Computed values

[PBEsol] Cd2Au4Ca (space group #139), (100) face, thickness t = 10.6 Å: surface energy = 1.14 J/m^2
[PBEsol] NbScO4 (space group #12), (110) face, thickness t = 3.7 Å: surface energy = 0.62 J/m^2